Simulation summary

compound & symmetry & case & functional & remark & highest Γ-point phonon frequency [1/cm] \\
\hline
LiNb3O8 & P21/c & - & PBEsol & without LO-TO splitting & 887 \\
C$_{8}$H$_{28}$F$_{10}$N$_{4}$O$_{2}$Ti$_{2}$ & P2$_{1}$/c, #14 & at 2.5 GPa & MACE-MPA-0 (machine-learned potential) & not the ground state; without LO-TO splitting & 3492 \\
Ti2TaCo & I4/mmm & - & PET-OMat-S (machine-learned potential) & without LO-TO splitting & 284 \\
IrFeZn6 & Pmm2 & - & PBEsol & not the ground state; without LO-TO splitting & 247 \\
Al2 Cd1 Mn1 & I4/mmm, #139 & - & PBEsol & not the ground state; without LO-TO splitting & 334 \\
Br6 Ca2 K1 Tl1 & R3, #146 & - & PET-OMAD-S (machine-learned potential) & without LO-TO splitting & 197 \\
In1 Rh1 Ru1 Ti1 & F$\bar{4}$3m, #216 & - & PBEsol & without LO-TO splitting & 215 \\
Co4 Ni1 Pt1 & P$\bar{6}$m2, #187 & - & MACE-MPA-0 (machine-learned potential) & without LO-TO splitting & 258 \\
Au2 S4 Sn1 Zn1 & P$\bar{4}$2c, #112 & - & MACE-MPA-0 (machine-learned potential) & without LO-TO splitting & 308 \\
C1 F4 & C2/c, #15 & at 2 GPa & PET-OMAD-S+D3(BJ) (machine-learned potential) & without LO-TO splitting & 1264 \\
Co3Mo3Pt2 & Pmm2 & - & MACE-MPA-0 (machine-learned potential) & without LO-TO splitting & 193 \\
SrCu3O4 & Cmmm & - & MACE-MPA-0 (machine-learned potential) & without LO-TO splitting & 510 \\
NaLiPb2Cl6 & R3 & - & r²SCAN & without LO-TO splitting & 235 \\
B2 CuZr & - & +3% uniaxial strain along [111] & MACE-MPA-0 (machine-learned potential) & without LO-TO splitting & 136 \\
Ag4 Ba1 Sn1 & F$\bar{4}$3m, #216 & - & PET-OMat-S (machine-learned potential) & without LO-TO splitting & 163 \\
Ga1 In3 N3 Sb1 & Amm2, #38 & - & MACE-MPA-0 (machine-learned potential) & without LO-TO splitting & 483 \\
Mg1 Pb1 S3 Se1 Sn2 & Cm, #8 & - & PET-OMat-S (machine-learned potential) & without LO-TO splitting & 240 \\
Bi5 In1 Zr3 & P6/mmm, #191 & - & PET-OMat-S (machine-learned potential) & without LO-TO splitting & 207 \\
C$_{2}$H$_{14}$F$_{4}$O$_{5}$SeZr & P$\bar{1}$, #2 & - & SevenNet-0+D3(BJ) (machine-learned potential) & without LO-TO splitting & 3490 \\
Ca1 I4 K2 & C2/m, #12 & - & PET-MAD-S 1.6 (machine-learned potential) & without LO-TO splitting & 180 \\
Cd1 Cl6 Sn1 & P312, #149 & - & PBEsol+D3 & without LO-TO splitting & 303 \\
Ce4Pt3GeIn2 & Amm2 & - & r²SCAN & without LO-TO splitting & 184 \\
Hg1 Mg1 Se1 Te1 & R3m, #160 & - & LDA & without LO-TO splitting & 294 \\
C10 F8 & P2$_{1}$/c, #14 & at 0.5 GPa & r2SCAN+D3(BJ) & without LO-TO splitting & 1689 \\
Cu1 Ga4 In1 Se8 & P$\bar{4}$2m, #111 & - & PET-OMAD-S (machine-learned potential) & without LO-TO splitting & 275 \\
Hf1 Ni1 Pb1 & Pnma, #62 & - & PET-OMat-S (machine-learned potential) & without LO-TO splitting & 196 \\
HfIrNi & Cmcm & - & SevenNet-0 (machine-learned potential) & without LO-TO splitting & 228 \\
O12 S1 Se4 Ti1 & P$\bar{1}$, #2 & - & MACE-MPA-0 (machine-learned potential) & without LO-TO splitting & 851 \\
Pt6Ni5Si & Cmmm & - & PET-OMat-S (machine-learned potential) & without LO-TO splitting & 276 \\
Pd6 Sb1 Ta1 & P4/mmm, #123 & - & r²SCAN & without LO-TO splitting & 208 \\
Ga2Se2S & R3m & - & r2SCAN+rVV10 & without LO-TO splitting & 325 \\
Ru2VO6 & P42/mnm & - & HSE06 & without LO-TO splitting & 733 \\